First-principles data

compound; system; theory; remark; change in s-orbital occupation in the atomic sphere relative to the same atom in the defect-free structure
amorphous InGaZnO4 with a low mass density of 4.75 g cm⁻³; "In atom (with a share of the trapped electrons; neighbours O at 2.24, 2.25, 2.44 and 2.63 Å; nearest metal Ga at 3.15 Å; 3.74 Å from the defect) at an O vacancy holding one H (charge -1; as H on metal; the missing O was bonded to 2 In and 1 Ga; nearest metals Ga at 1.7 Å, In at 2.6 Å, Ga at 3.2 Å, Zn at 3.3 Å and In at 3.5 Å)"; r²SCAN; "a learned potential made the glass; it may ionize in a larger cell; metals trap two of the electrons, and in HSE06 such forms are almost never as stable as charge +1"; 0.32